First-principles data

Q: What does PBEsol on rescaled r²SCAN geometries give for brittle cleavage along a (001) sheet of V solutes occupying Mo lattice sites in MoSi2 [I4/mmm, No. 139] (C11b structure, 2.44 V per nm² or 1 per 4 primitive cells of the plane, charge-neutral cell, cleaved between atomic planes 1.33 Å apart, Si-terminated on both sides) (remark: not checked against measurements; may be of another magnetic state)?
A: The change in rigid work of separation per V atom relative to the pure crystal is -0.05 eV, the ideal cleavage strength (rigid separation, estimated at the opening where the r2SCAN stress peaks) is 34.9 GPa and the relative change in peak traction compared with the pure crystal, estimated at the r2SCAN peak opening is -2.5 %.